Calculated properties

Task: estimate the DD-r2SCAN result for Si on the Zn site in wurtzite ZnO in P6_3mc, #186 (lowest-energy configuration for each charge state) (remark: not checked against measurements).
Answer: lowest principal value of the elastic dipole tensor for q = +2, EF = E_VBM (positive = expansive) -0.2 eV, intermediate principal component of the defect elastic dipole in charge state +2, Fermi energy at the valence-band maximum, positive for a defect that expands the host 1.7 eV and largest principal value of the elastic dipole tensor in charge state +2 with the Fermi level at the VBM (positive for lattice expansion) 1.7 eV

Task: estimate the GGA-PBEsol result for a H interstitial defect in 4H-SiC (at the global minimum of its migration energy profile) (remark: a rival form or path lies close; not checked against measurements).
Answer: lowest principal value of the elastic dipole tensor for q = +1, EF = E_VBM (positive = expansive) -0.3 eV, intermediate principal component of the defect elastic dipole in charge state +1, Fermi energy at the valence-band maximum, positive for a defect that expands the host 2.2 eV and largest principal value of the elastic dipole tensor in charge state +1 with the Fermi level at the VBM (positive for lattice expansion) 6.6 eV

Task: estimate the r2SCAN meta-GGA result for S on Co's site in B20 CoSi in P213 (remark: not checked against measurements).
Answer: lowest principal elastic dipole moment (positive sign: defect expands the lattice) 11.9 eV, P2, elastic dipole tensor eigenvalue with P1 ≤ P2 ≤ P3 (positive for expansion) 15.2 eV and highest principal component of the elastic dipole tensor, P_max (positive for expansion of the host) 17.7 eV

Q: What does GGA-PBEsol give for a H interstitial defect in body-centered cubic Ta (at the global minimum of its migration energy profile) (remark: this method missed its lab check)?
A: The lowest principal elastic dipole moment (positive sign: defect expands the lattice) is 3.4 eV, the P2, elastic dipole tensor eigenvalue with P1 ≤ P2 ≤ P3 (positive for expansion) is 3.4 eV and the highest principal component of the elastic dipole tensor, P_max (positive for expansion of the host) is 3.7 eV.

Q: What does HSE06 hybrid DFT give for Ga on the Si site in low quartz (SiO2) (lowest-energy configuration for each charge state) (remark: the supercell may bias an open shell's anisotropy; not checked against measurements)?
A: The lowest principal value of the elastic dipole tensor for q = +1, EF = E_VBM (positive = expansive) is -1.9 eV, the intermediate principal component of the defect elastic dipole in charge state +1, Fermi energy at the valence-band maximum, positive for a defect that expands the host is 2.1 eV and the largest principal value of the elastic dipole tensor in charge state +1 with the Fermi level at the VBM (positive for lattice expansion) is 4.1 eV.

Task: estimate the HSE06 hybrid DFT result for Au on Ga's site in wurtzite GaN in P63mc (in its lowest form at each charge) (remark: not checked against measurements).
Answer: lowest principal value of the force dipole tensor at defect charge q = 0 (positive when it dilates the crystal) 6.7 eV, intermediate eigenvalue of the elastic dipole tensor in charge state 0 (positive for lattice expansion) 7.3 eV and maximum eigenvalue of the elastic dipole tensor Pij for q = 0 (positive = expansive) 14.5 eV

Task: estimate the r2SCAN meta-GGA result for Mg on Hf's site next to N on O's site in monoclinic HfO2 in P21/c (in its lowest form at each charge) (remark: not checked against measurements).
Answer: lowest principal value of the elastic dipole tensor for q = +1, EF = E_VBM (positive = expansive) -2.6 eV, intermediate principal component of the defect elastic dipole in charge state +1, Fermi energy at the valence-band maximum, positive for a defect that expands the host 4.8 eV and largest principal value of the elastic dipole tensor in charge state +1 with the Fermi level at the VBM (positive for lattice expansion) 9.8 eV

Q: What does DD-r2SCAN give for a complex of O on the N site and a H interstitial defect in BN in F-43m, #216 (lowest-energy configuration for each charge state) (remark: not checked against measurements)?
A: The lowest principal value of the force dipole tensor at defect charge q = 0 (positive when it dilates the crystal) is 8.1 eV, the intermediate eigenvalue of the elastic dipole tensor in charge state 0 (positive for lattice expansion) is 8.1 eV and the maximum eigenvalue of the elastic dipole tensor Pij for q = 0 (positive = expansive) is 18.9 eV.

Task: estimate the HSE06 hybrid DFT result for interstitial C in monoclinic ZrO2 in P21/c (in the lowest form on its migration path) (remark: a rival form or path lies close; not checked against measurements).
Answer: lowest principal value of the elastic dipole tensor for q = +4, EF = E_VBM (positive = expansive) 9.3 eV, intermediate principal component of the defect elastic dipole in charge state +4, Fermi energy at the valence-band maximum, positive for a defect that expands the host 13.0 eV and largest principal value of the elastic dipole tensor in charge state +4 with the Fermi level at the VBM (positive for lattice expansion) 28.2 eV

Q: What does DD-r2SCAN give for Ti on In's site next to interstitial O in bixbyite In2O3 in Ia-3 (in its lowest form at each charge) (remark: the supercell may bias an open shell's anisotropy; not checked against measurements)?
A: The lowest principal value of the elastic dipole tensor for q = +2, EF = E_VBM (positive = expansive) is 1.1 eV, the intermediate principal component of the defect elastic dipole in charge state +2, Fermi energy at the valence-band maximum, positive for a defect that expands the host is 2.7 eV and the largest principal value of the elastic dipole tensor in charge state +2 with the Fermi level at the VBM (positive for lattice expansion) is 7.2 eV.

Q: What does HSE06 hybrid DFT give for a Ga vacancy defect in zinc-blende GaAs in F-43m, #216 (lowest-energy configuration for each charge state)?
A: The lowest principal value of the elastic dipole tensor for q = -2, EF = E_VBM (positive = expansive) is -9.7 eV, the intermediate principal component of the defect elastic dipole in charge state -2, Fermi energy at the valence-band maximum, positive for a defect that expands the host is -4.0 eV and the largest principal value of the elastic dipole tensor in charge state -2 with the Fermi level at the VBM (positive for lattice expansion) is -4.0 eV.

Q: What does HSE06 hybrid DFT give for a complex of Al on the Hf site and C on the O site in HfZrO4 (hafnium zirconium oxide) in Pc, #7 (atomically ordered alloy, global-minimum geometry for each charge state q) (remark: the supercell may bias an open shell's anisotropy; not checked against measurements)?
A: The lowest principal value of the force dipole tensor at defect charge q = 0 (positive when it dilates the crystal) is 0.3 eV, the intermediate eigenvalue of the elastic dipole tensor in charge state 0 (positive for lattice expansion) is 6.4 eV and the maximum eigenvalue of the elastic dipole tensor Pij for q = 0 (positive = expansive) is 12.2 eV.

Task: estimate the r2SCAN meta-GGA result for a complex of a H interstitial defect and a H interstitial defect in beta-Si3N4 in P6_3/m, #176 (lowest-energy configuration for each charge state) (remark: not checked against measurements).
Answer: lowest principal value of the force dipole tensor at defect charge q = 0 (positive when it dilates the crystal) -0.8 eV, intermediate eigenvalue of the elastic dipole tensor in charge state 0 (positive for lattice expansion) 3.0 eV and maximum eigenvalue of the elastic dipole tensor Pij for q = 0 (positive = expansive) 3.0 eV

Task: estimate the DD-r2SCAN result for P on the O site in β-Ga2O3 in C2/m, #12 (lowest-energy configuration for each charge state) (remark: not checked against measurements).
Answer: lowest principal value of the elastic dipole tensor for q = -1, EF = E_VBM (positive = expansive) 13.7 eV, intermediate principal component of the defect elastic dipole in charge state -1, Fermi energy at the valence-band maximum, positive for a defect that expands the host 17.0 eV and largest principal value of the elastic dipole tensor in charge state -1 with the Fermi level at the VBM (positive for lattice expansion) 27.4 eV

Task: estimate the GGA-PBEsol result for S on Al's site in L12 Al3Sc in Pm-3m (remark: not checked against measurements).
Answer: lowest principal elastic dipole moment (positive sign: defect expands the lattice) -2.1 eV, P2, elastic dipole tensor eigenvalue with P1 ≤ P2 ≤ P3 (positive for expansion) -2.1 eV and highest principal component of the elastic dipole tensor, P_max (positive for expansion of the host) 6.4 eV

Q: What does DD-r2SCAN give for a complex of a substitutional S dopant and a F interstitial defect in diamond cubic Si in Fd-3m, #227 (lowest-energy configuration for each charge state)?
A: The lowest principal value of the force dipole tensor at defect charge q = 0 (positive when it dilates the crystal) is -0.9 eV, the intermediate eigenvalue of the elastic dipole tensor in charge state 0 (positive for lattice expansion) is 1.1 eV and the maximum eigenvalue of the elastic dipole tensor Pij for q = 0 (positive = expansive) is 17.5 eV.